Calculated properties

With r²SCAN, we obtain for a Ga atom (bonded to 5 O at 1.89 to 2.10 Å) in amorphous indium gallium oxide with an atomic In:Ga ratio of 1:2 (pristine structure from quench run 8) (remark: such values missed their lab check; a learned potential made the glass) a ⁷¹Ga quadrupole coupling C_Q (eQV_zz/h) of 21.9 MHz and a η (EFG) of 0.83.